formula, case, theory, remark, cross section at the 1st of 2 maxima in the O K-edge NEXAFS spectrum [Mb], oxygen K-edge photoabsorption cross section at peak 2 of 2 [Mb]
InGaZnO4 in the amorphous phase, "O atom (of a hydroxyl; neighbours Zn at 2.04 Å (which has 4 O), Zn at 2.09 Å (5 O), In at 2.15 Å (6 O); H at 0.987 Å; 0.99 Å from the defect) at interstitial H (charge +1; as a hydroxyl; nearest metals Zn at 2.4 Å, Zn at 2.5 Å, Zn at 2.6 Å, In at 2.7 Å and Zn at 2.9 Å), 1 eV line broadening, absolute energy scale set by the measured peak of ZnO", r2SCAN with a full core hole, not checked against measurements; a learned potential made the glass; includes a lasting rearrangement of the glass, 1.46, 1.05